Calculated properties

TiMoFe (Imma), lattice fixed to that of ScMoFe | DFT-PBEsol | density of electronic states g(E) within roughly 0.2 eV on either side of the Fermi level: 1.274 states/eV per atom | near-E$_{F}$ spin polarization: -1.83 % | maximum site-projected spin moment: 0.857 μB
CaLiGa$_{3}$ (I$\bar{4}$m2) | OFR2 | density of electronic states g(E) within roughly 0.2 eV on either side of the Fermi level: 0.347 states/eV per atom
TiPt$_{7}$ (Fm$\bar{3}$m) | DFT-r2SCAN | density of electronic states g(E) within roughly 0.2 eV on either side of the Fermi level: 1.016 states/eV per atom
MgCu4Sn-type MgLaNi$_{4}$, under biaxial strain of -3% in the (001) plane | DFT-PBEsol | density of electronic states g(E) within roughly 0.2 eV on either side of the Fermi level: 0.959 states/eV per atom | energy relative to the unstrained structure: 14.09 meV/atom | ⟨σ$_{∥}$⟩ (tension positive): -5.302 GPa
Nb$_{5}$MoSn$_{2}$ (P$\bar{4}$m2), -3% equibiaxial strain in (001), other strain components zero | DFT-PBEsol | density of electronic states g(E) within roughly 0.2 eV on either side of the Fermi level: 0.906 states/eV per atom | energy relative to the unstrained structure: 49.66 meV/atom | ⟨σ$_{∥}$⟩ (tension positive): -15.62 GPa
Sc4Ir3 (R-3m), +0.5% uniaxial strain along [11-20] | DFT-HSE06 | density of electronic states g(E) within roughly 0.2 eV on either side of the Fermi level: 0.549 states/eV per atom | energy relative to the unstrained structure: 0.179 meV/atom | σ (uniaxial, tension positive): 0.585 GPa
NbPd$_{2}$ (Immm) | DFT-PBEsol | density of electronic states g(E) within roughly 0.2 eV on either side of the Fermi level: 0.613 states/eV per atom | mean Fermi velocity ⟨v$_{F}$⟩: 5.557 10⁵ m/s
Ca$_{2}$Al$_{3}$Ga$_{5}$ (C222) | DFT-PBEsol | density of electronic states g(E) within roughly 0.2 eV on either side of the Fermi level: 0.256 states/eV per atom
AuAgBr$_{5}$ (C2/m), under biaxial strain of +1.6% in the (100) plane | HSE06+D3(BJ) (remark: doubtful: the k-mesh, or the interpolation on it, may be too coarse) | density of electronic states g(E) within roughly 0.2 eV on either side of the Fermi level: 0.076 states/eV per atom
BaCa2Sn (Cmcm), -0.8% biaxial strain in the (001) plane | DFT-HSE06 | density of electronic states g(E) within roughly 0.2 eV on either side of the Fermi level: 0.217 states/eV per atom | energy relative to the unstrained structure: 0.697 meV/atom | ⟨σ$_{∥}$⟩ (tension positive): -0.349 GPa
Pd$_{3}$Si (Pm$\bar{3}$m) | DFT-r2SCAN | density of electronic states g(E) within roughly 0.2 eV on either side of the Fermi level: 0.281 states/eV per atom | mean Fermi velocity ⟨v$_{F}$⟩: 2.441 10⁵ m/s | modulus of rigidity (Hill average): 68.95 GPa | aggregate Young's modulus Y (VRH): 185.1 GPa | stiffness matrix element C11: 261.3 GPa | stiffness matrix element C12: 162.4 GPa
InAl$_{2}$N$_{2}$As (P3m1) | MS1 | density of electronic states g(E) within roughly 0.2 eV on either side of the Fermi level: 0.099 states/eV per atom